zinc-blende iron mononitride (F-43m) (-2.4% isotropic strain within the (001) plane) was studied in PET-MAD-S 1.6 (machine-learned potential) (remark: without LO-TO splitting), where its maximum zone-center phonon frequency (no LO-TO splitting) equals 683 1/cm.
trigonal LuInGa2O6 (P-3m1) was studied in MACE-MPA-0 (machine-learned potential), where its shear modulus (VRH average) equals 73.49 GPa, its Young's modulus (Voigt–Reuss–Hill average) equals 192.2 GPa, its elastic modulus C11 equals 246.3 GPa, its elastic modulus C12 equals 125.5 GPa, its elastic modulus C13 equals 128.0 GPa and its elastic modulus C33 equals 245.2 GPa.